First-principles data

As measured, unstrained MnCo2Sn (L2_1, Fm-3m) has an ordered moment of 3.6 μB (for Mn). MnCo2Sn in Fm-3m (+1.5% uniaxial strain along [110]) was studied in OFR2, where its DOS within ~0.2 eV of E$_{F}$ equals 0.367 states/eV per atom, its avg. Fermi velocity v$_{F}$ equals 5.061 10⁵ m/s, its spin polarization near the Fermi level equals 66.01 % and its largest on-site spin moment equals 3.275 μ_B.
BaGa3Al4 in P4/mmm was studied in r²SCAN, where its DOS within ~0.2 eV of E$_{F}$ equals 0.206 states/eV per atom.